Simulation summary

At the DFT-HSE06 level, PbTi2O6 [C2/m] shows a computed VBM–CBM gap of 2.37 eV.